Simulation summary

formula & space group & system & theory & remark & result \\
\hline
orthorhombic HfZr2 & Cmcm & - & DFT (r2SCAN) & - & ΔE_f 0.0 eV per atom \\
monoclinic Cu2CdGeO4 & C2/c & - & hybrid DFT (HSE06) & - & calculated band gap E_g 1.8 eV \\
trigonal Ir11Pt2CdSn12Bi2 & P-3m1 & - & DFT (r2SCAN) & - & net magnetic moment μ 0.0 μB per atom \\
elpasolite Cs2NaLuCl6 & Fm-3m & - & DD-RSH-CAM with spin-orbit coupling & - & calculated band gap E_g 9.0 eV \\
SrB2C2 & I4/mcm & - & DFT (r2SCAN) & - & ΔE_f -0.4 eV per atom \\
orthorhombic Cr2CoB2 & Immm & - & DFT (r2SCAN) & - & density 6.96 g cm⁻³; ΔE vs. competing phases 71 meV per atom; cohesive energy 5.08 eV per atom; electronic DOS g(E_F) 0.83 per eV per atom \\
CaHfN2 & I41/amd & (101) surface & DFT (r2SCAN) & - & surface energy per unit area 1.1 J/m² \\
triclinic HZO & P-1 & - & DFT (r2SCAN) & - & atomic volume 12 A^3/atom \\
B2 PdIn(211) surface & - & - & DFT (LDA) & - & work function 4.8 eV \\
Ge29Se27 & Cm & (401) surface & r2SCAN+D4 & perhaps lowered by a distortion & surface energy per unit area 0.2 J/m² \\
monoclinic Hg3Ga2S6 & C2 & spin-paired calculation & DFT (r2SCAN) & - & ΔE_f -0.5 eV per atom \\
cubic Ti3TaN4 & Pm-3m & H_i defect & DFT (r2SCAN) & - & binding energy of a single interstitial H atom -2.12 eV; volume occupied by a single inserted H atom 4.4 Å³; M_tot(host cell + one H atom) − M_tot(host cell) 0.00 μB \\